Simulation summary

| Compound | Symmetry | System | Functional | Remark | E_surf [J/m^2] | experiment |
|---|---|---|---|---|---|---|
| palladium (111) | - | 8.9 Å thick film | r²SCAN+rVV10 | doubtful: it includes the strain energy of another functional's geometry | 1.88 | Pd (fcc, Fm-3m): mean surface energy = 2.1 J/m² |
| ZnO | I4cm | (110) surface, 4.5 Å film | SevenNet-l3i5 (machine-learned potential) | - | 0.92 | - |
| cesium gold phosphide CsAu2P | Cmcm, No. 63 | (010) surface, 7.2 Å thick film | HSE06 | - | 0.15 | - |
| magnesium scandium iridium boride Mg2Sc2Ir4B | I4/mmm, No. 139 | (101) surface, 18.7 Å thick film | GAM | doubtful: it includes the strain energy of another functional's geometry | 1.59 | - |
| intermetallic PdAuIn4 (101) | P4/mmm, No. 123 | 7.4 Å thick film | r²SCAN+D3(BJ)-ATM | - | 0.87 | - |
| AlSnO3 | P-31m | (10-10) surface, 8.6 Å film | HSE06 | - | 1.10 | - |
| lanthanum yttrium sulfide LaY3S6 | P21/m, No. 11 | (010) surface, 6.0 Å thick film | r²SCAN | - | 0.92 | - |
| WSTe (110) | F-43m, No. 216 | 9.0 Å thick film | r²SCAN+D3(BJ) | - | 1.13 | - |
| rubidium hexaiodopalladate (101) | I4/m, No. 87 | 6.3 Å thick film | SevenNet-0 (machine-learned potential) | doubtful | 0.03 | - |
| BaPdInSn2 | I4mm | (100) surface, 9.7 Å film | HISS | doubtful: it includes the strain energy of another functional's geometry | 0.69 | - |
| calcium copper silicide CaCu2Si | P63/mmc, No. 194 | (10-10) surface, 3.5 Å thick film | r²SCAN+rVV10 | - | 1.62 | - |
| intermetallic Ti4Ta4W3 (100) | C2/m, No. 12 | 14.4 Å thick film | HSE06 | doubtful: it includes the strain energy of another functional's geometry | 2.28 | - |
| scandium silver arsenide ScAgAs2 | P4/nmm, No. 129 | (101) surface, 10.7 Å thick film | r²SCAN | - | 1.05 | - |
| L10 AuCu | P4/mmm | (101) surface, 11.1 Å film | EAM (force field) | - | 1.33 | - |
| intermetallic PtNi6Zn2 (100) | C2/m, No. 12 | 3.8 Å thick film | MACE-MPA-0 (machine-learned potential) | - | 1.81 | - |
| orthorhombic cobalt diselenide (010) | Pnnm, No. 58 | 14.3 Å thick film | PBEsol | - | 0.51 | - |
| intermetallic YScRuAg (110) | P4mm, No. 99 | 7.0 Å thick film | PBEsol | - | 1.41 | - |
| CaTl2Br4 | C2/m | (100) surface, 12.2 Å film | r²SCAN | - | 0.10 | - |
| intermetallic SrPd2Al (10-10) | R-3m, No. 166 | 10.0 Å thick film | PET-OMat-S (machine-learned potential) | - | 1.04 | - |
| intermetallic SrCu3 (11-20) | R-3m, No. 166 | 6.2 Å thick film | HSE06 | doubtful: it includes the strain energy of another functional's geometry | 0.87 | - |
| rhodium silicide Rh3Si | I4/mcm, No. 140 | (101) surface, 8.6 Å thick film | HSEsol | doubtful: it includes the strain energy of another functional's geometry | 2.35 | - |
| intermetallic PtAgCu2 (100) | I4/mmm, No. 139 | 4.0 Å thick film | r²SCAN | - | 1.43 | - |
| intermetallic TaMo2 (110) | P4/mmm, No. 123 | 4.5 Å thick film | WC | doubtful: it includes the strain energy of another functional's geometry | 3.15 | - |
| intermetallic Nb3Ru4Al (110) | P4/mmm, No. 123 | 4.3 Å thick film | r²SCAN | - | 2.22 | - |